{"compound": "Mo2WSi6", "space_group": "C222, #21", "system": "V_W⁰ center, 36-atom cell, from the pure elements", "method": "PBE", "remark": "doubtful: it includes the strain energy of another functional's geometry", "formation energy [eV]": 2.36}
{"compound": "VTiO4", "space_group": "Cmmm, #65", "system": "Ti_V⁰ center, under +1% of biaxial strain in the (001) plane ({001} on the underlying tetragonal axes), 24-atom cell, from the pure elements", "method": "PBE", "formation energy [eV]": -2.11}
{"compound": "Cu2ThSi2", "space_group": "I4/mmm, #139", "system": "Cu_Si⁰ center, 25-atom cell, from the pure elements", "method": "r²SCAN", "formation energy [eV]": 0.70}
{"compound": "C15 TaV2", "space_group": "Fd-3m", "system": "neutral V vacancy, 24-atom cell, Ta-rich", "method": "PBEsol", "formation energy [eV]": 2.56}